Calculations on trigonal Li2 Se1 Ta2 Te3 (P3m1) (at p = 4 GPa) with TASK (remark: doubtful) yield a hole mass (harmonic mean over directions) of 0.650 m_e. Calculations on monoclinic C6 F6 (P2_1/c) with r²SCAN+D3(BJ) yield a hole mass (harmonic mean over directions) of 3.926 m_e.